Q: What does HISS give for a regular Zr-O bond near the interface of orthorhombic Hf0.5Zr0.5O2(100) on amorphous SiO2 (0.6 Å into the orthorhombic Hf0.5Zr0.5O2 from interface 1, total charge 0, reaction: Zr-O + H2O → Zr-OH + H-O) (remark: one path at one site in one model; a route with other bond changes is lower; not checked against measurements)?
A: The barrier for the forward reaction is 0.31 eV and the ETS − EFS is 0.78 eV.